{"formula": "MnP2SnSe4S2", "case": "free-standing 2D crystal", "xc": "r²SCAN", "theoretical bandgap energy [eV]": 1.25}
{"formula": "V3B2", "sg": "P4/mbm, no. 127", "case": "(100) slab, thickness t = 11.5 Å", "xc": "PBE", "DOS within ~0.2 eV of EF [states/eV per atom]": 0.636}
{"formula": "ordered Zn0.5Hg0.5Se0.5Te0.5", "sg": "R3m, no. 160", "case": "(11-20) slab, thickness t = 6.6 Å", "xc": "PBE", "electron affinity (EA) [eV]": 4.20}
{"formula": "ordered Mo0.75W0.25SSe", "sg": "R3m, no. 160", "xc": "PBE+D3(BJ)", "ΔEf [eV per atom]": -0.83}
{"formula": "Hg3S2Te", "sg": "P3m1, no. 156", "case": "(11-20) slab, thickness t = 8.8 Å", "xc": "PBEsol", "electron affinity (EA) [eV]": 4.53}
{"formula": "germanium (Ge)", "case": "(110) slab, 6.0 Å layer with hydrogen surface passivation", "xc": "PBE", "electron affinity (EA) [eV]": 3.54}
{"formula": "Hf4CN3", "sg": "Cmmm, no. 65", "case": "neutral C-on-N antisite defect (C(N)) (site 2 of 2), relative to the pure elements, supercell of 32 atoms", "xc": "PET-MAD-S 1.6 (machine-learned potential)", "E_form [eV]": 1.29}
{"formula": "aluminum nitride (AlN)", "case": "(11-20) slab, thickness t = 9.4 Å", "xc": "PBE", "average distance from each atom to its closest neighbor [Å]": 1.854, "separation of the film's two opposite outermost atomic planes [Å]": 7.809, "minimum interatomic distance [Å]": 1.797}